Computed values

According to r²SCAN+rVV10, AuInCl4 [C2/c] (remark: without LO-TO splitting) has a highest phonon wavenumber at q = 0 (without LO–TO splitting) of 323 1/cm.